First-principles data

r2SCAN predicts that amorphous B46Ca23Al19Si12 oxide (remark: a learned potential made the glass) has a DC dielectric constant of 6.444. r2SCAN predicts that a-LaAlON (38.1 at.% La, 4.2 at.% Al, 46.2 at.% O and 11.5 at.% N) (remark: a learned potential made the glass) has a DC dielectric constant of 26.012. r2SCAN predicts that a-S-Ge (26 at.% Ge, balance S) (remark: a learned potential made the glass) has a DC dielectric constant of 5.620. r2SCAN predicts that amorphous Si95Y5 oxynitride with 91% N (remark: a learned potential made the glass) has a DC dielectric constant of 9.182. r2SCAN gives amorphous aluminum silicon potassium oxide (Al₀.₆Si₀.₂₆K₀.₁₄O₁.₄₉) (remark: a learned potential made the glass) a DC dielectric constant of 6.214. r2SCAN predicts that a-Hf-Sc-Zr-O (cation ratio Hf:Sc:Zr = 76:18:6) (remark: a learned potential made the glass) has a DC dielectric constant of 20.796. r2SCAN predicts that amorphous Ti62Si38 oxide (remark: a learned potential made the glass) has a DC dielectric constant of 12.668. r2SCAN gives a-SiBON (25.3 at.% Si, 10.8 at.% B, 58.2 at.% O and 5.8 at.% N) (remark: a learned potential made the glass) a DC dielectric constant of 4.045. r2SCAN predicts that a-Se-Si-Ag (26 at.% Si and 23 at.% Ag, balance Se) (remark: a learned potential made the glass) has a DC dielectric constant of 11.517. r2SCAN predicts that a-ITO (In:Sn = 87:13) (remark: a learned potential made the glass) has a DC dielectric constant of 16.514. r2SCAN predicts that amorphous Ti57Si29Ta14 oxide (remark: a learned potential made the glass) has a DC dielectric constant of 14.981. r2SCAN gives non-crystalline boron silicon lithium oxide (Si/(B+Si+Li) = 0.18, Li/(B+Si+Li) = 0.15) (remark: a learned potential made the glass) a DC dielectric constant of 4.260. r2SCAN gives a-Al-B-Si-O (cation ratio Al:B:Si = 76:15:9) (remark: a learned potential made the glass) a DC dielectric constant of 7.636. r2SCAN predicts that a-SiCaON (31.3 at.% Si, 11.6 at.% Ca, 23.4 at.% O and 33.7 at.% N) (remark: a learned potential made the glass) has a DC dielectric constant of 9.228. r2SCAN gives a-Si₀.₁₃B₀.₆₇₅N₀.₁₉₅:H (23 at.% H, 2.345 g/cm3) (remark: a learned potential made the glass) a DC dielectric constant of 11.253. r²SCAN+rVV10 predicts that amorphous Ge14Te46Se40 (remark: a learned potential made the glass) has a relative permittivity ε_r (static) of 34.9. r2SCAN predicts that a-SiBaAlON (24.6 at.% Si, 8.6 at.% Ba, 5.9 at.% Al, 49.3 at.% O and 11.6 at.% N) (remark: a learned potential made the glass) has a DC dielectric constant of 8.400. r2SCAN gives amorphous Sn52Zn40W8 oxide (remark: a learned potential made the glass) a DC dielectric constant of 15.644. r2SCAN predicts that amorphous aluminum silicon strontium oxide (Al₀.₆₇Si₀.₂₅Sr₀.₀₈O₁.₅₈₅) (remark: a learned potential made the glass) has a DC dielectric constant of 7.870. r2SCAN gives amorphous Ta2O5 (remark: a learned potential made the glass) a total (electronic + ionic) dielectric constant of 22.49 and a high-frequency dielectric constant of 4.44. r2SCAN predicts that a-Hf-Zr-Y-O (cation ratio Hf:Zr:Y = 76:18:6) (remark: a learned potential made the glass) has a DC dielectric constant of 20.716. r2SCAN gives amorphous Al63Si37 oxynitride with 22% N (remark: a learned potential made the glass) a DC dielectric constant of 7.218. r2SCAN predicts that amorphous Si48Al40Ca12 oxynitride with 11% N (remark: a learned potential made the glass) has a DC dielectric constant of 7.066. r2SCAN gives a-Se-As-Ge (31 at.% As and 5 at.% Ge, balance Se) (remark: a learned potential made the glass) a DC dielectric constant of 11.320. r2SCAN gives a-Se-Sb-In (33 at.% Sb and 11 at.% In, balance Se) (remark: a learned potential made the glass) a DC dielectric constant of 34.983. r2SCAN predicts that a-Nb-La-Ta-Si-O (cation ratio Nb:La:Ta:Si = 78:8:8:6) (remark: a learned potential made the glass) has a DC dielectric constant of 20.403. r2SCAN predicts that a-IGTO (Sn:Ga:In = 44:29:27) (remark: a learned potential made the glass) has a DC dielectric constant of 14.577. r2SCAN predicts that a-Sb-Te-Se (39 at.% Te and 15 at.% Se, balance Sb) (remark: a learned potential made the glass) has a DC dielectric constant of 39.259. r2SCAN gives a-Te-Se-Ge-Sb (25 at.% Se, 22 at.% Ge and 20 at.% Sb, balance Te) (remark: a learned potential made the glass) a DC dielectric constant of 30.837. r2SCAN predicts that a-Te-Si (34 at.% Si, balance Te) (remark: a learned potential made the glass) has a DC dielectric constant of 10.604. r2SCAN gives amorphous Si58Ge30Zr12 oxide (remark: a learned potential made the glass) a DC dielectric constant of 5.241. r2SCAN predicts that amorphous As32Ge19S28Te21 (remark: a learned potential made the glass) has a DC dielectric constant of 14.701.